{"compound": "Ge2SeTe", "space_group": "Pmc2_1, orthorhombic", "method": "GW (G₀W₀@r2SCAN)", "calculated smallest valence-to-conduction band gap at the same k-point [eV]": 1.088}
{"compound": "HfZr3S8", "space_group": "R-3m", "system": "sheet, 2 layers", "method": "HSE06+D3", "calculated smallest valence-to-conduction band gap at the same k-point [eV]": 1.871}
{"compound": "CsKPdH4", "space_group": "I-4m2", "system": "(100) surface, 15.2 Å film", "method": "HISS+SOC", "calculated smallest valence-to-conduction band gap at the same k-point [eV]": 4.169}
{"compound": "Zr2N2O", "space_group": "C2/m", "system": "(010) surface, 4.3 Å film", "method": "DFT-HSE06", "calculated smallest valence-to-conduction band gap at the same k-point [eV]": 3.539}
{"compound": "(010) MgCdZnTe3 surface", "space_group": "Imm2, orthorhombic", "system": "4.5 Å film", "method": "mTASK", "calculated smallest valence-to-conduction band gap at the same k-point [eV]": 3.430}
{"compound": "(110) BeCN2 surface", "space_group": "I-42d, tetragonal", "system": "5.4 Å film", "method": "HSEsol", "calculated smallest valence-to-conduction band gap at the same k-point [eV]": 6.168}
{"compound": "(100) BiInSe3 surface", "space_group": "Pnma, orthorhombic", "system": "14.7 Å film", "method": "HISS", "calculated smallest valence-to-conduction band gap at the same k-point [eV]": 1.951}
{"compound": "InAlCl6", "space_group": "C2, monoclinic", "system": "2D slab, 2 layers", "method": "HSE06+D3", "calculated smallest valence-to-conduction band gap at the same k-point [eV]": 5.467}